| compound | symmetry | system | method | remark | surface energy [J/m²] |
|---|---|---|---|---|---|
| orthorhombic Fr<sub>2</sub>Te<sub>3</sub> (110) surface | Cmc2<sub>1</sub> | film thickness 6.9 Å | r²SCAN | - | 0.14 |
| orthorhombic NaBi<sub>3</sub>O<sub>4</sub>Br<sub>2</sub> (110) surface | Amm2 | film thickness 5.9 Å | N12 | doubtful: it includes the strain energy of another functional's geometry | 0.47 |
| tetragonal V<sub>5</sub>Mo<sub>4</sub> (110) surface | I4/mmm | film thickness 19.3 Å | GGA-PBEsol | - | 2.95 |
| orthorhombic PdAg<sub>2</sub> (001) surface | Pnma | film thickness 9.1 Å | optB88-vdW | doubtful: it includes the strain energy of another functional's geometry | 1.20 |
| rhombohedral ScInS<sub>2</sub> (11-20) surface | R-3m | film thickness 5.5 Å | GGA-PBEsol | - | 0.80 |
| UAu2 | P6/mmm | (10-10) surface, 8.3 Å film | GAM | not the ground state; doubtful: it includes the strain energy of another functional's geometry | 0.76 |
| trigonal MgYAu<sub>2</sub>Zn<sub>2</sub> (11-20) surface | P-3m1 | film thickness 4.4 Å | LDA | doubtful: it includes the strain energy of another functional's geometry | 1.58 |
| cubic ScZrRh<sub>2</sub> (110) surface | Fm-3m | film thickness 6.8 Å | HSEsol | doubtful: it includes the strain energy of another functional's geometry | 1.76 |
| orthorhombic CsI<sub>2</sub>Br (001) surface | Pnma | film thickness 14.5 Å | GGA-PBEsol | - | 0.10 |
| Pd6Ag2B | Fm-3m | (111) surface, 4.6 Å film | r²SCAN | - | 1.34 |
| cubic HfRu<sub>2</sub>Ge (110) surface | Fm-3m | film thickness 6.6 Å | SevenNet-0 (machine-learned potential) | - | 1.54 |
| tetragonal LaCu<sub>2</sub>GaSn (100) surface | P4/nmm | film thickness 10.9 Å | GGA-PBEsol | doubtful: the cells may differ in a second way, such as a distortion that only some of them made, so their differences needn't come from the stated change | 1.31 |
| Ag4Si | P-421c | (110) surface, 7.7 Å film | HSEsol | doubtful: it includes the strain energy of another functional's geometry | 1.02 |
| tetragonal SrMg<sub>4</sub>Ag<sub>2</sub> (001) surface | P4<sub>2</sub>/mnm | film thickness 6.8 Å | SCAN+rVV10 | doubtful: it includes the strain energy of another functional's geometry | 0.94 |
| tetragonal Li<sub>2</sub>BaGeO<sub>4</sub> (100) surface | I-42m | film thickness 10.8 Å | GGA-PBEsol | - | 0.81 |
| TiNi2 | P63/mmc | (10-10) surface, 4.1 Å film | MEAM (force field) | - | 2.73 |
| rhombohedral TiSiC<sub>2</sub> (11-20) surface | R3m | film thickness 6.3 Å | GGA-PBEsol | doubtful: the cells may differ in a second way, such as a distortion that only some of them made, so their differences needn't come from the stated change | 1.87 |
| cubic LiZrRhPb (110) surface | F-43m | film thickness 9.2 Å | GGA-PBEsol | - | 1.59 |
| orthorhombic InGaPAs (010) surface | Pmm2 | film thickness 18.3 Å | HSE06 | - | 0.64 |
| tetragonal HfNbAg (100) surface | P4/nmm | film thickness 5.1 Å | HSE06 | doubtful: it includes the strain energy of another functional's geometry | 1.95 |
| cubic Sr<sub>2</sub>InSn (110) surface | Fm-3m | film thickness 8.5 Å | mBEEF | doubtful: it includes the strain energy of another functional's geometry | 0.52 |
| tetragonal Tl<sub>2</sub>ZnF<sub>4</sub> (001) surface | I4/mmm | film thickness 13.8 Å | GGA-PBEsol | - | 0.09 |
| TaV2Fe3 | P4/mmm | (101) surface, 10.7 Å film | r²SCAN | - | 3.20 |
| monoclinic YAu<sub>3</sub>Ga<sub>2</sub> (100) surface | C2/m | film thickness 15.2 Å | r²SCAN | - | 1.09 |
| rhombohedral AuCu<sub>2</sub>Sn<sub>4</sub> (10-11) surface | R-3m | film thickness 11.2 Å | r2SCAN+D3(BJ) | doubtful: it includes the strain energy of another functional's geometry | 0.84 |
| hexagonal Y<sub>3</sub>Pt<sub>2</sub>AgIn<sub>3</sub> (10-10) surface | P-62m | film thickness 20.0 Å | GGA-PBEsol | - | 1.48 |
| orthorhombic Y<sub>2</sub>IrNi (010) surface | Amm2 | film thickness 5.8 Å | PET-OMat-S (machine-learned potential) | - | 1.32 |
| V2Cr2GaSe8 | Imm2 | (110) surface, 15.1 Å film | CHGNet 0.3.0 (machine-learned potential) | - | 0.14 |
| tetragonal Fr<sub>2</sub>AgAuCl<sub>6</sub> (100) surface | I4/mmm | film thickness 10.9 Å | r²SCAN | - | 0.16 |
| monoclinic Ni<sub>3</sub>In<sub>4</sub> (001) surface | C2/m | film thickness 9.8 Å | MACE-MPA-0 (machine-learned potential) | - | 0.88 |
| B1 AmP (001) surface | - | film thickness 11.2 Å | PBEsol+SOC | - | 0.98 |
| Nb4BSi | P4/mcc | (101) surface, 3.8 Å film | MACE-MPA-0 (machine-learned potential) | - | 2.41 |